Calculated properties

Formula  Symmetry  Case  Method  Remark  Result
Si2H6 adsorbed on a clean amorphous InGaZnO4 surface  -  coverage 0.86 per nm², reacted: split into SiOH3 (with O from the surface, unbound) and SiH3 (on O), 1 Si-Si bond opened  RPBE-D3//r2SCAN+rVV10  not checked against measurements; one small patch, and a learned potential made the glass; other products may be lower  reactive adsorption energy from the gas (negative if exothermic) -2.48 eV
methylated amorphous SiO2 as a model for SiOCH, with 2.8 Si–CH3 nm⁻² and 1.4 OH nm⁻²  -  (2,4-dimethylpentadienyl)(ethylcyclopentadienyl)ruthenium adsorbed on a full inhibitor layer of bis(dimethylamino)dimethylsilane (bound by SiMe2(NMe2)2 + H* → SiC4H12N* + C2H7N; 0.7 per nm²), 1.45 nm² cell, gas at 10 Pa  transition-state theory on optB88-vdW//r2SCAN+rVV10  not checked against measurements; one patch of a glass that a learned potential made; the slab may have a lower form; with estimated vibrations  lg θeq for molecular adsorption at 250 °C, with no reactions considered -6.5
cyclo[C(CHCH3)CHCH(O)CHCH]* on Ru(10-11)  -  -  rev-vdW-DF2  -  net Bader charge of the adsorbate -1.03 e; adsorbate-induced work function change, one adsorbate per 0.93 nm² -0.98 eV; top harmonic vibrational frequency of the adsorbed species 3051 1/cm
a free-standing (111) film of 5 cation layers cut from polar orthorhombic (Pca21) HfO2  -  polar axis c, with 1 H2O taken up on each face per 45 Å² cell  r2SCAN on r2SCAN+rVV10 geometries  not checked against measurements; sensitive to the arrangement of H  vacuum level offset ΔE_vac (positive polar face minus negative polar face) -2.06 eV
B at the Σ3 (112)[1-10] twin (coherent, symmetric tilt) in bcc Mo  -  interstitial, 8.22 solute atoms per nm²  LAK + Landauer transport  the same calculation in r2SCAN missed its lab check on pure metals' clean boundaries; may not be converged  ΔγGB (specific resistance change from the clean GB) 0.323 fΩ m²; resistance-area product 1.00 fΩ m²; ⟨R⟩, average electron reflection probability 53.6 %; areal Landauer conductance 0.5358 ×10¹⁵ S/m²
β-Si3N4(0001) with 6.0 OH and 6.0 NH per nm²  -  etch step (*N)2(*NH)SiF + HF(g) + HF(g) → (*N)(*NH)SiF2 + *NH + HF(g) (HF breaking the Si-N back bond (to *N), with a second HF as the proton's relay), 1.50 nm² cell  rev-vdW-DF2//r2SCAN+rVV10  not checked against measurements; the surface is metastable, as it has a lower form  co-adsorption energy of the two reactant molecules (negative if bound) -0.86 eV; ΔE (separated reactants → separated products) 0.09 eV; reaction energy from separated reactants to separated products at the most favorable site found -0.14 eV; ΔE (separated reactants → adsorbed products) -0.15 eV
diamond cubic Si  Fd-3m  Re on Si's site, charge 0, spin 1/2, about D2d symmetry, nucleus: Si with 4 Si at 2.35 to 2.36 Å, 3.86 Å from the atom with the most spin, mean of 8 alike  HSE06 hybrid DFT  a mean over unlike nuclei or directions; the isotropic part lacks core polarization  eigenvalue of A(²⁹Si) closest to zero -14.5 MHz; middle principal silicon-29 HFC value by magnitude -14.6 MHz; largest-magnitude principal value of the ²⁹Si hyperfine tensor -20.1 MHz
the aqueous half-reaction [CrO3Cl]⁻ + 2 H2O + 3 H⁺ + 3 e⁻ ⇌ [CrCl(OH)3(H2O)2]⁻  -  -  ωB97M-V/C-PCM//B3LYP-D4 with no outer waters  the same calculation in ωB97M-V/SMD missed its lab check  E⁰ vs. standard hydrogen electrode 1.12 V
SiCl4-adsorbed fluorinated α-Al2O3(0001) slab with 5.1 terminal and 5.1 bridging F per nm²  -  coverage 0.73 per nm², intact  r2SCAN+rVV10  not checked against measurements  ΔE_ads (negative means binding) -0.40 eV